MACE-MPA-0 (machine-learned potential) predicts that Nb2Co3NiSi6 (R3m) has an enthalpy of formation of -0.36 eV atom⁻¹.
DFT-PBEsol gives Sr4AgAu2Bi (R-3m) an enthalpy of formation of -0.63 eV atom⁻¹.
revTPSS predicts that MgHg2Se3 (Cc) (remark: doubtful: it includes the strain energy of another functional's geometry) has an enthalpy of formation of -0.53 eV atom⁻¹.
AM05 predicts that K2TaNbO6 (Imm2) (remark: doubtful: it includes the strain energy of another functional's geometry) has an enthalpy of formation of -2.66 eV atom⁻¹.
DFT-PBEsol gives YCo2Al2 (I4/mmm) an enthalpy of formation of -0.43 eV atom⁻¹.
PET-OMat-S (machine-learned potential) predicts that V2Fe (P-3m1) has an enthalpy of formation of -0.16 eV atom⁻¹.
DFT-r2SCAN gives Zr4AsSe5 (C2/m) an enthalpy of formation of -1.51 eV atom⁻¹.
optB86b-vdW gives PtCu2Al3 (P-3m1) an enthalpy of formation of -0.48 eV atom⁻¹.